[r²SCAN] CuGePS (R3m): phonon mean free path at 50% cumulative lattice thermal conductivity at 300 K (BTE, r2SCAN) = 177.3 nm, 4-phonon to total scattering rate ratio for heat-carrying modes (phonon BTE, r2SCAN, 300 K) = 12.0 %, r2SCAN isotope effect P = (κ_pure − κ_nat)/κ_nat on the lattice thermal conductivity at 300 K = 3.41 %